First-principles data

rev-vdW-DF2 run on Si-terminated CoSi2(111) slab with adsorbed cyclo[C(CH2CH3)(SiH)CHCHCHCH] (remark: this method missed its lab check) finished: formation energy (against CH4(g), SiH4(g) and H2(g)) = 5.85 eV
ωB97X-D3(BJ) run on vapor-phase exchange reaction of RhCl(CO)2 with SiH3N(CH3)2 yielding Rh(N(CH3)2)(CO)2 and SiH3Cl finished: Rh-Cl distance (reacting bond in the first reactant) = 2.24 Å, Rh-Cl Mayer bond order (reacting bond in the first reactant) = 0.84, Hirshfeld charge on the Rh in the first reactant = 0.27 e, Si-N distance (reacting bond in the second reactant) = 1.72 Å, Si-N Mayer bond order (reacting bond in the second reactant) = 1.11, Hirshfeld charge on the Si in the second reactant = 0.34 e
CCSD(T)//PBE0-D3(BJ) run on gas-phase reaction GeH3(OtBu) → GeH2(OtBu) + H finished: bond dissociation enthalpy at 298 K = 350.0 kJ/mol
rev-vdW-DF2 run on NH2NH* dissociation into NH2* and NH* on Rh(111) finished: N-N distance in the transition state (breaking bond) = 2.02 Å, magnitude of the transition state's imaginary frequency (rigid slab) = 411 cm-1, net Bader charge on the adsorbate in the transition state = -0.44 e, zero-point correction to the forward barrier = -0.13 eV